Simulation summary

Within PBEsol0, ZnPbP2 (space group No. 122) is found to have a calculated energy band gap of 1.02 eV.

InSn2Sb (space group No. 160) was studied in PBEsol, where its calculated energy band gap equals 0.00 eV.

Within PBEsol, B3N2Sb (space group No. 156) is found to have a calculated energy band gap of 0.00 eV.

LaRhSi2 (space group R-3m) was studied in HSE06, where its calculated energy band gap equals 0.00 eV. In experiments on LaRhSi2 (oC16 (CeNiSi2 type), Cmcm), the band gap is 0 eV (a metal, no gap).

Na3Sr3AsSb2 (space group No. 189) (at the lattice parameters of Na3Ba3AsSb2) was studied in RS-DDH, where its calculated energy band gap equals 1.32 eV.

Within HSE06, Cd5S4Se (space group R3m) (at 2 GPa) is found to have a calculated energy band gap of 1.75 eV.

Within HSE06, BaAuAs (space group P-6m2) is found to have a calculated energy band gap of 0.00 eV.

Ga2Al2BAs5 (space group No. 160) ((10-10) in-plane biaxial strain of +1.5%) was studied in HSE06, where its calculated energy band gap equals 0.73 eV.

ordered Hg0.25Zn0.75Te (space group No. 156) was studied in HSE06, where its calculated energy band gap equals 1.25 eV.

Within v2-sregTM, ordered Mg0.25Hg0.5Zn0.25Te (space group No. 156) (at the lattice parameters of CdHg2ZnTe4) is found to have a calculated energy band gap of 0.38 eV.

Within PBEsol, Cd3STe2 (space group No. 44) ((001) in-plane biaxial strain of -3%) is found to have a calculated energy band gap of 0.40 eV.

RbNaO6 (space group C2/m) was studied in HSE06, where its calculated energy band gap equals 0.00 eV.